Computed values

compound	space group	case	theory	remark	result
HfTi2Pd4Sb4	I-42m	(101) surface, ending in half a plane of Sb over Pd, from the bulk band edges	HSE06	-	IP 4.79 eV
Bi2NiGaO6	R3	(0001) surface, ending in Bi over 3 O, from the bulk band edges	HSE06	-	IP 4.58 eV
stannite-type HgCu2GeS4	-	Cu hopping between interstitial positions, ion charge: 1, path: the easiest	HSE06 on a learned potential's paths	-	diffusion barrier 0.29 eV
SnHPO4	P21/c	O vacancy, site 4e at 0.49 0.08 0.77	HSE06	further charges may be stable	(0/2+) charge transition level above the VBM 1.41 eV; (0/2+) charge transition level below the CBM 3.04 eV
anti-Th3P4-type Bi3Tb4	-	(110) surface, Bi-terminated, with Tb beneath	r2SCAN+rVV10	-	E_vac − EF 3.85 eV
tetragonal CdCuAgSiSe4	I-4, no. 82	In-for-Cd substitution (In_Cd)	HSE06	-	(0/+) charge transition level above the VBM 1.31 eV; (0/+) charge transition level below the CBM 0.06 eV
Y3ScIr7Ge6	Im-3m, no. 229	substitutionally disordered alloy	r2SCAN	-	average first-neighbour Y–Ir interatomic distance 2.95 Å; average first-neighbour Y–Ge interatomic distance 3.00 Å; average first-neighbour Sc–Ir interatomic distance 2.90 Å; average first-neighbour Sc–Ge interatomic distance 2.96 Å
Mn3Ni5	Cmmm	Mn and Ni on each other's sites, charge: 0	r2SCAN	-	total energy change on exchanging the positions of two nearby atoms 0.06 eV
1T-PtS2	P-3m1	interstitial Li	r2SCAN+rVV10 with HSE06 band edges	-	(0/+) charge transition level above the VBM 1.20 eV; (0/+) charge transition level below the CBM 0.02 eV
hexagonal Ru3PuB2	P6/mmm, no. 191	(10-10) surface, B-terminated, with 2 Ru beneath	r2SCAN	-	E_vac − EF 5.23 eV
CuAu-ordered Ga2SbAs	P-4m2, no. 115	Sb on the Ga site (Sb_Ga)	r2SCAN+rVV10 with HSE06 band edges	further charges may be stable	(+/2+) charge transition level above the VBM 0.16 eV; (+/2+) charge transition level below the CBM 0.50 eV; (0/+) charge transition level above the VBM 0.44 eV; (0/+) charge transition level below the CBM 0.22 eV
tetragonal Pt2CaO4	P42/mmc, no. 131	(110) surface, terminated by a half-occupied layer of CaO2, with Pt and 2 O beneath	r2SCAN	-	outward relaxation of surface O atoms relative to the slab center 0.02 Å; outward relaxation of surface Ca atoms relative to the slab center -0.36 Å